{"compound": "tetragonal Ti2ZrHfAs2", "space_group": "I4mm", "method": "DFT (r2SCAN)", "intermediate principal plasma energy normalized to the largest": 1, "solar absorptance αs (flat surface) [%]": 44, "visible light transmittance of a film 200 nm thick [%]": 0.00, "localized surface plasmon resonance quality factor −ε1/ε2 at 555 nm": 0.00, "reflectance (555 nm) [%]": 49, "reflectivity difference ΔR between polarisations at λ = 555 nm [points]": 4}